Calculated properties

r2SCAN+rVV10 predicts that PbSb2F12 (Pa-3) has a volume per atom of 14.7 Å3/atom.
HSE06 hybrid DFT gives PbPt₂O₆ (P3̄1m) a calculated band gap Eg of 2.74 eV.
r2SCAN+rVV10 gives ZrSeS (P2/m) a volume per atom of 32.3 Å3/atom.
HSE06+D3 gives LuOAt (C2/m) a net spin moment of 0.00 μB/atom.
r2SCAN+D4 predicts that UWO₆ (P4) has a volume per atom of 15.4 Å3/atom.
r2SCAN meta-GGA predicts that HfGe₂ (Cmcm) has an E_f of -0.48 eV per atom.
vdW-DF3-opt2 predicts that PbGeS₂ (P2₁/m) has a D_calc of 6.07 g/cc and an E_compound − E_competing phases of 51 meV/atom.
r2SCAN+rVV10 gives MgHg₂CdS₄ (P4̄m2) a D_calc of 5.61 g/cc, an E_compound − E_competing phases of 39 meV/atom and an E_coh per atom of 2.82 eV per atom.
G0W0@r2SCAN predicts that WMo₂O₉ (P2₁/m) has a bandgap calculated with G0W0 of 3.33 eV.
r2SCAN meta-GGA gives the (100) surface of AcTe (Fm-3m) an E_vac − EF of 2.55 eV.
rev-vdW-DF2 predicts that ScWReO₈ (P3m1) has a volume per atom of 16.6 Å3/atom.
r2SCAN+rVV10 predicts that the (100) surface of BaPtGe3 (I4mm) has an E_vac − EF of 3.73 eV.
drift-diffusion with capture rates from HSE06-corrected PBE levels and PBE couplings predicts that the Te–Al pair in 3 µm thick Si doped to 1.5 × 10¹⁵ cm⁻³ has a decimal logarithm of the dark-current density Jd of -21.6 A/cm².
DFT (PBE) predicts that CsTaSe₃ (P6₃/mmc) has a volume per atom of 32.3 Å3/atom.
r2SCAN+D4 predicts that Bi3O3SBr (Pmn21) has an E_f of -1.16 eV per atom.
G0W0@r2SCAN predicts that NaInGeO₄ (Pnma) has a bandgap calculated with G0W0 of 4.94 eV.
r2SCAN meta-GGA gives M'-YTaO4 (P2/c) a self-trapping energy EST for electrons of 0.50 eV, an energy of the self-trapped electron level below the conduction band edge of 1.39 eV and a depth of the self-trapped electron level on Ta of 1.39 eV.
DFT (PBE) gives the (100) surface of CuBe2 (Fd-3m) a surface energy σ of 2.51 J/m².
a learned potential, on slabs that it relaxed and DFT didn't predicts that InSbO₄ (I4₁md) has an area-weighted surface energy of the Wulff shape (MLIP-relaxed slabs, no DFT relaxation) of 1.54 J/m², a relative area of the predominant {hkl} family on the equilibrium crystal shape (ECS), from MLIP-optimized slabs without DFT reoptimization of 39 %, a Wulff shape flatness (MLIP-relaxed slabs, no DFT relaxation) of 1, an equilibrium morphology elongation (slabs optimised with an ML potential, not with DFT) of 1.61 and an equilibrium morphology sphericity (slabs optimised by ML potential, not by DFT) of 0.92.
r2SCAN meta-GGA gives Mg₄Rh₃PtAl (I4mm) a net spin moment of 0.00 μB/atom.
r2SCAN meta-GGA gives NaSrAlTeO₆ (F4̄3m) a calculated band gap Eg of 2.18 eV.
VASP (PBE, initial state) predicts that F–Si(O)–Si–Br dimers has a Si 2p XPS shift of the right-hand atom of 0.43 eV.
HSE (33% exact exchange) defect energies in mass action gives SnSe, doped with 10^19.92 cm⁻³ Na, grown at 700 °C with anion share 1 (remark: in holes, at the solubility limit) a common logarithm of the doping limit per cubic centimetre of 20.15.
Our DFT code (PBEsol) predicts that GaN: GaN with 1 Mg and 1 Zn added, and 2 Ga and 1 N removed, structure 791cac has an E_rel (start = 0) of -0.94 eV.